Calculated properties

amorphous Si3N4 surface terminated with 4.3 NH2 and 4.3 NH per nm², etch step (*N)2(*NH)SiF + HF(g) → (*N)(*NH)SiF2 + *NH (HF breaking the Si-N back bond (to *N)), at the Si that starts bonded to F at 1.61, N at 1.70, N at 1.78 and N at 1.82 Å, whose 1.78 Å bond breaks, 1.16 nm² cell
functional: RPBE//r²SCAN+rVV10
remark: not checked against measurements; its edge-sharing tetrahedra may be unusually reactive; one patch of a glass that a learned potential made; one site of one small amorphous model; the surface is metastable, as it has a lower form
energy of the product state with respect to the non-interacting reactants: -0.69 eV

breakdown of Ir(CH2CHCH2)(CO)3 already adsorbed on iridium (100) into Ir(CH2CHCH2)(CO)2* and CO*
functional: optB88-vdW//rev-vdW-DF2
remark: this method puts whole depositions too far uphill
ΔE_rxn (species adsorbed separately): -0.43 eV

reaction Hf(N(CH3)2)(NH2)(Cp)* → Hf(HN(CH3)2)Cp(NH)* on Hf/N-terminated HfN(100)
functional: optB88-vdW//rev-vdW-DF2
remark: this method puts whole depositions too far uphill
ΔE_rxn (species adsorbed separately): 1.39 eV

clean ZnO(10-10) (wurtzite), reaction TiCl3* → TiCl2* + Cl* (further dissociation; following TiCl4 → TiCl3* + Cl*; the grafted Ti is bonded to two O of the surface), 1.34 nm² cell
functional: ωB97M-V//r²SCAN+rVV10
remark: not checked against measurements
reaction energy: -0.71 eV
reaction energy to the product at the most stable site found: -1.16 eV

the reaction AlI* → Al* + I* on Al-terminated D023-ZrAl3(110)
functional: r²SCAN+rVV10//rev-vdW-DF2
remark: this method puts whole depositions too far uphill
ΔE_rxn (species adsorbed separately): -0.40 eV

CHCHC(CC)CC(ads) → CCHC(CC)CC(ads) + H(ads) on RuAl(110) with mixed Al/Ru termination
functional: optB88-vdW//rev-vdW-DF2
remark: not checked against measurements
ΔE_rxn (species adsorbed separately): -0.14 eV

Si3H8* → SiH3SiHSiH3* + H* over Si-terminated NiSi2(111) in the presence of 1.7 PF3 per nm², 1.15 nm² cell
functional: optB88-vdW//rev-vdW-DF2
remark: not checked against measurements; an adsorbed state may be short-lived
ΔE_rxn (species adsorbed separately): -0.85 eV

the reaction SiCl3* → SiCl2* + Cl* on Ru/Si-terminated CsCl-type RuSi(110) precovered with 14.4 Si per nm², 0.97 nm² cell
functional: optB88-vdW//rev-vdW-DF2
remark: not checked against measurements; the surface itself rearranges
ΔE_rxn (species adsorbed separately): -0.06 eV